(010)-oriented SnSeTe surface (Pnma, No. 62), 4.0 Å thick film / PBEsol (remark: doubtful) / DOS within ~0.2 eV of EF 0.843 states/eV per atom
Ba2CuZn (P63/mmc, No. 194) / PBEsol / DOS within ~0.2 eV of EF 0.833 states/eV per atom / Hill shear modulus 6.57 GPa / VRH Young's modulus 17.35 GPa / single-crystal elastic constant C11 35.35 GPa / single-crystal elastic constant C12 19.98 GPa / single-crystal elastic constant C13 7.93 GPa